Task: estimate the transition-state theory on HSE06-D3(BJ)//r2SCAN+rVV10 result for the reaction O-H* + InCp → O-In* + CpH (InCp = (cyclopentadienyl)indium) at a full inhibitor layer of (dimethylamino)trimethylsilane (bound by SiMe3(NMe2) + H* → SiC3H9* + C2H7N; 2.5 per nm²) on OH-terminated amorphous HfO2 (6.7 OH nm⁻²) (supercell area 1.19 nm², p_gas = 10 Pa) (remark: not checked against measurements; one patch of a glass that a learned potential made; with estimated vibrations).
Answer: log10 of the net rate per site in s⁻¹, ignoring competing reactions (150 °C) -3.9, log10 of the net rate per site in s⁻¹, ignoring competing reactions (250 °C) -3.1 and log10 of the net rate per site in s⁻¹, ignoring competing reactions (350 °C) -2.5